Calculated properties

Crystal & Symmetry & Method & Volume [Å³/atom] \\
\hline
ordered Sr₀.₅Ca₀.₅La₂InN & #139 & PBEsol & 25.8 \\